Calculated properties

amorphous Al2O3 with 7.2 OH per nm², carrying the product of MoF6 → MoF5* + F* (with one of the surface's O pulled off it and onto the Mo in the product's settled form, so that the unit has no bond to the surface), H2 adsorbed, 1.11 nm² cell / optB88-vdW//r²SCAN+rVV10 (remark: not checked against measurements; one patch of a glass that a learned potential made; the precursor's own reaction is doubtful; the slab has a lower form) / E$_{ads}$ of the molecule (negative = bound): -0.12 eV